Simulation summary

crystal, symmetry, theory, result
MgBaS₂, "Pmmn, #59", r²SCAN+rVV10, ω_max 390 1/cm; highest long-wavelength LO phonon frequency ω_LO 390 1/cm; first moment of the normalized phonon density of states 189 1/cm; Debye temperature from the mean phonon frequency 363 K; width of the largest phonon bandgap 0 1/cm; zero-point energy (ZPE) 35.2 meV/atom
MnSrBaSe₃, "Pnma, #62", r²SCAN+rVV10, ω_max 236 1/cm; first moment of the normalized phonon density of states 123 1/cm; Debye temperature from the mean phonon frequency 236 K; width of the largest phonon bandgap 9 1/cm; zero-point energy (ZPE) 22.9 meV/atom; isochoric specific heat capacity (298 K) 0.280 J/g·K
Cs2VF6, Immm, r²SCAN+U, ω_max 655 1/cm; highest long-wavelength LO phonon frequency ω_LO 655 1/cm; first moment of the normalized phonon density of states 231 1/cm; Debye temperature from the mean phonon frequency 443 K; width of the largest phonon bandgap 129 1/cm; zero-point energy (ZPE) 43.0 meV/atom
BaNi₂P₂O₈, "R-3, #148", r²SCAN+U, ω_max 1166 1/cm; first moment of the normalized phonon density of states 456 1/cm; Debye temperature from the mean phonon frequency 874 K; width of the largest phonon bandgap 303 1/cm; zero-point energy (ZPE) 84.7 meV/atom; isochoric specific heat capacity (298 K) 0.496 J/g·K